Simulation summary

At the HSE06 hybrid DFT level, an O vacancy near the interface of Al2O3 on As-terminated In0.5Ga0.5As(001) (1.8 Å into the amorphous Al2O3 from interface 1, the upper As-terminated (001) face of In0.5Ga0.5As against Al2O3, at a site bonded to 4 Al) (remark: one site in one model; one charge is only metastable; the glass itself may hold the carrier; this method missed its lab check) shows a vertical CTL from q = -2 to q = -1 with respect to the In0.5Ga0.5As VBM of 0.37 eV, an ionic relaxation energy in charge state -1 after a vertical transition from charge state -2 of 0.53 eV and a ΔQ = (Σ m_i ΔR_i²)^½ between charge states -1 and -2 of 4.1 amu^½ Å.